DFT results

Formula, Symmetry, Functional, E_f [eV/atom]
C8H10ClN3O, "P-1, no. 2", r2SCAN+rVV10, -0.21